Compound	Symmetry	System	Method	Remark	Hole mass (harmonic mean over directions) [m_e]
LiCN	No. 62	+3.6% shear strain between [001] and [010]	PBEsol	doubtful: two programs disagree under PBEsol	6.210